cubic lithium sulfide, +1.2% (111) biaxial strain; GW (G0W0@PBE); calculated minimum direct energy gap: 5.927 eV
Ti2HfC2N [I4mm]; PW91; density of states within about 0.2 eV of the Fermi energy: 0.261 states/eV per atom